Within r²SCAN+rVV10, GeSi₂As₃ in C2/m, no. 12 is found to have an As 4p electron count per atom (filled states) of 3.4 and a VBM-referenced center of mass of the occupied As 4p partial DOS of -3.28 eV.

V₃Co in Pm3̄n, no. 223 was studied in r2SCAN, where its CIELAB lightness L* equals 87, its CIE 1976 a* coordinate equals -3, its colour coordinate b* equals 6 and its C*ab equals 6.

Within r2SCAN, BaCaMg₂In₄ in R3̄m, no. 166 is found to have a R at λ = 450 nm of 64 %, a R at λ = 550 nm of 69 %, a R at λ = 633 nm of 65 % and a R at λ = 650 nm of 64 %.

Within r2SCAN, Ta₂NbSb in P4₂/mmc, no. 131 is found to have a density of states at the Fermi level of 0.31 per eV per atom.

ScMo₆S₈ in R3̄, no. 148 was studied in r2SCAN, where its unscreened plasma frequency equals 1.59 eV, its Fermi velocity vF (rms) equals 2.33 ×10⁵ m/s, its product of resistivity and mean free path equals 46.0 ×10⁻¹⁶ Ω m², its plasma frequency along the direction where it is lowest equals 1.07 eV, its maximum Drude plasma frequency equals 2.31 eV and its best-axis ρλ equals 21.9 ×10⁻¹⁶ Ω m².

Within r2SCAN, Sn₄GeS₅ in I4, no. 79 is found to have a ΔEf of -0.34 eV atom⁻¹.

HfTa₅Nb₆ in Immm, no. 71 was studied in r2SCAN, where its dip position in the reflection spectrum equals 540 nm and its reflectance at the local minimum of the reflection spectrum equals 42 %.

V3Fe4Zn in R-3m was studied in r2SCAN, where its ΔEf equals -0.04 eV atom⁻¹.

RbKCd₂P₂ in P3̄m1, no. 164 was studied in r²SCAN+rVV10 shifted to the HSE06 gap, where its long-wavelength index of refraction equals 2.79, its optical permittivity ε_opt equals 7.80, its n at 589 nm equals 2.90, its long-wavelength birefringence equals 0.818, its Δn(589 nm) equals 0.699 and its lowest photon energy with direct absorption coefficient α_dir ≥ 1 μm⁻¹ equals 1.08 eV.

Within r²SCAN+rVV10, BaSm₂Te₄ in Pnma, no. 62 is found to have an elastic constant C44 of 26.1 GPa, an elastic constant C55 of 15.1 GPa and an elastic constant C66 of 21.6 GPa.

AgTiTe₃ in P2₁/m, no. 11 was studied in r²SCAN+rVV10, where its ΔEf equals -0.44 eV atom⁻¹.

Y₂GeTaN₅ in Cmc2₁, no. 36 was studied in r2SCAN, where its c-axis hole effective mass equals 0.58 m_e, its m*h,a equals 0.83 m_e and its mh* (∥ b) equals 1.8 m_e.

Sr₂O(SO₄) in C2/m, no. 12 was studied in r²SCAN shifted to the HSE06 gap, where its lowest photon energy with direct absorption coefficient α_dir ≥ 1 μm⁻¹ equals 4.91 eV, its calculated E_onset − Eg equals 0.37 eV, its lowest photon energy with direct absorption coefficient α_dir ≥ 10 μm⁻¹ equals 6.68 eV, its absorption coefficient at 589 nm from direct transitions equals 0.00 per μm and its photovoltaic efficiency limit of a 0.5 μm film from direct optical transitions equals 0.0 %.

Within r2SCAN, TmAl in Pbcm, no. 57 is found to have a ΔEf of -0.48 eV atom⁻¹.

RbAgS₃ in C2/c, no. 15 was studied in r2SCAN, where its r²SCAN bandgap excluding SOC equals 1.29 eV.

Sc5HfC4 in C2/m was studied in r2SCAN, where its unscreened plasma frequency equals 1.85 eV, its Fermi velocity vF (rms) equals 3.21 ×10⁵ m/s, its product of resistivity and mean free path equals 53.9 ×10⁻¹⁶ Ω m², its plasma frequency along the direction where it is lowest equals 1.09 eV, its maximum Drude plasma frequency equals 2.23 eV and its best-axis ρλ equals 38.8 ×10⁻¹⁶ Ω m².

Ba₂CaInTe₅ in Cmc2₁, no. 36 was studied in r²SCAN+rVV10, where its principal EFG component Vzz at the Ca site equals 0.68 ×10²¹ V/m², its asymmetry parameter η of the Ca EFG tensor equals 0.04, its magnitude of the Ca quadrupole coupling constant equals 0.673 MHz, its frequency of the uppermost Ca NQR line equals 0.144 MHz, its principal EFG component Vzz at the In site equals -6.19 ×10²¹ V/m² and its asymmetry parameter η of the In EFG tensor equals 0.74.

Ba8AsN4 in C2/m was studied in r²SCAN+rVV10, where its principal EFG component Vzz at the As site equals -11.3 ×10²¹ V/m², its asymmetry parameter η of the As EFG tensor equals 0.39, its magnitude of the As quadrupole coupling constant equals 85.2 MHz and its frequency of the uppermost As NQR line equals 43.6 MHz.

Sr₂Ag₄Al₃ in Fmmm, no. 69 was studied in r2SCAN, where its spectral width of the indefinite-permittivity range equals 0.00 eV and its absorptive part ε2 of the interband dielectric function averaged from 800 to 2500 nm equals 41.

Within r²SCAN+rVV10, MnScInTe₃ in Pnma, no. 62 is found to have a net magnetic moment μ of 0.00 μ_B/atom.

Rh₂Au₃Zn₄ in P3̄m1, no. 164 was studied in r2SCAN, where its density of states at the Fermi level equals 0.23 per eV per atom.

YMg₅Au₂ in Immm, no. 71 was studied in r2SCAN, where its ρλ along the worst axis equals 12.6 ×10⁻¹⁶ Ω m².

Within r²SCAN+U+rVV10, MnGa₂Br₈ in C2/m, no. 12 is found to have a net magnetic moment μ of 0.00 μ_B/atom.

HgVF6 in R-3 was studied in HSE06, where its calculated band gap equals 3.19 eV.

Within r²SCAN+U, NaCaVF₆ in P4₂nm, no. 102 is found to have a V/N of 13.8 Å^3/atom.

Li₆BrCl₅ in C2/m, no. 12 was studied in r2SCAN, where its Bader volume averaged over Li sites equals 3.7 Å³, its Bader volume averaged over Br sites equals 34.3 Å³ and its Bader volume averaged over Cl sites equals 30.4 Å³.

Within r2SCAN, Sr₃Ni₄Ga₂ in C2/m, no. 12 is found to have a Bader volume averaged over Sr sites of 20.5 Å³, a Bader volume averaged over Ni sites of 20.6 Å³ and a Bader volume averaged over Ga sites of 22.0 Å³.

Within r2SCAN, LaTiRh in P4/nmm, no. 129 is found to have a La 5d partial density of states at the Fermi level per eV per La atom of 1.12, a La 4f partial density of states at the Fermi level per eV per La atom of 0.11, a Ti 3d partial density of states at the Fermi level per eV per Ti atom of 1.24 and a Rh 4d partial density of states at the Fermi level per eV per Rh atom of 0.23.

Within r2SCAN, Sr₂PdAu₇ in P4̄m2, no. 115 is found to have a calculated band gap of 0.00 eV.

Within r²SCAN+rVV10, Tl₃Ca₂UTe₆ in C2/m, no. 12 is found to have a V/N of 34.6 Å^3/atom.

Within r2SCAN, Ba₂Sr(PO₄)₂ in R3̄m, no. 166 is found to have an elastic constant C11 of 132 GPa, an elastic constant C12 of 65.8 GPa, an elastic constant C13 of 48.9 GPa, an elastic constant C33 of 158 GPa, an elastic constant C44 of 41.3 GPa and an elastic constant C14 of -7.9 GPa.

Rb₂NpF₈ in I4/mmm, no. 139 was studied in r²SCAN+U, where its Bader volume averaged over Rb sites equals 25.9 Å³, its Bader volume averaged over Np sites equals 13.2 Å³ and its Bader volume averaged over F sites equals 15.5 Å³.